{"formula": "CoNiCu", "sg": "P3m1, #156", "xc": "SevenNet-0 (machine-learned potential)", "formation energy from the elements [eV/atom]": 0.08}